Simulation summary

HSE06+D3 predicts that CuZn2GaTe4 (I-42m) has a formation enthalpy of -0.43 eV per atom.

r2SCAN+rVV10 gives the gold chromium telluride AuCrTe4 (P2/m, monoclinic) a total magnetic moment per atom of 0.00 μB/atom.